At the r2SCAN+rVV10 on rescaled rev-vdW-DF2 geometries level, Pd in place of one Si atom 2.5 Å below the Si-terminated tetragonal MoSi2(112) surface (remark: the same calculation in rev-vdW-DF2 missed its lab check on pure metals) shows a substitutional formation energy E_form (Pd supplied by solid palladium, Si removed to solid silicon) of 1.92 eV and an E_segr from a like site at 4.4 Å depth to this site (negative if exothermic) of -0.52 eV.